Computed values

Calculations on B on Mg's site next to interstitial H in MgO in Fm-3m (charge +1, spin 1/2, about Cs symmetry, nucleus: Mg with 6 O at 2.03 to 2.12 Å and 1 B at 2.52 Å, 2.52 Å from the atom with the most spin, mean of 2 alike) with DFT-HSE06 (remark: this charge is never the stable one; the isotropic part lacks core polarization) yield an isotropic ²⁵Mg hyperfine coupling a of -1.72 MHz and an axial ²⁵Mg hyperfine coupling b (A∥ = a + 2b) of -0.14 MHz.
With r²SCAN on HSE06 geometries, we obtain for a complex of H at an interstitial site and Mg substituting for Al (H$_\text{i}$–Mg$_\text{Al}$) in theta-aluminum(III) oxide in C2/m (charge -1, spin 1/2, on the Al site with 6 O at a mean 1.93 Å, about C1 symmetry, nucleus: Mg with 6 O at 1.97 to 2.12 Å, part of the defect, 2.52 Å from the atom with the most spin) (remark: this charge is never the stable one; the isotropic part lacks core polarization) an isotropic ²⁵Mg hyperfine coupling a of 0.86 MHz and an axial ²⁵Mg hyperfine coupling b (A∥ = a + 2b) of -0.14 MHz.